Calculated properties

Ti4CSb2 in Pbam, No. 55 by DFT-r2SCAN -> interband part of Im ε(ω) at a photon energy of 3 eV 13, interband part of Im ε(ω) at a photon energy of 5 eV 12
YAu2Si in Cmcm, No. 63 by DFT-r2SCAN -> (ρλ)_max (worst transport axis) 30.1 ×10⁻¹⁶ Ω m²